{"formula": "Ti5NbC3", "sg": "C2/m", "case": "Ag substituting for Ti (site 2 of 4), 1 in 20", "xc": "r²SCAN", "a-axis length [Å]": 9.551, "lattice constant b [Å]": 7.102, "length of lattice vector c [Å]": 7.850, "average distance from the dopant site to its 3 nearest neighbors [Å]": 2.252, "ΔV_atom/V_atom [%]": 0.357}
{"formula": "BaB2VO6", "sg": "R-3", "case": "Zn at the B position, sublattice concentration 1/8", "xc": "r²SCAN", "a-axis length [Å]": 4.993, "length of lattice vector c [Å]": 16.99, "average distance from the dopant site to its 3 nearest neighbors [Å]": 1.957, "ΔV_atom/V_atom [%]": 3.759}
{"formula": "NdCoSb2", "sg": "P4/nmm", "xc": "PBEsol", "a-axis length [Å]": 4.284, "length of lattice vector c [Å]": 9.741, "density [g/cm^3]": 8.300, "avg. NN distance rNN [Å]": 2.814, "minimum interatomic distance [Å]": 2.517}
{"formula": "YScTa2O8", "sg": "P2", "xc": "r²SCAN", "a-axis length [Å]": 4.973, "lattice constant b [Å]": 5.685, "length of lattice vector c [Å]": 5.201}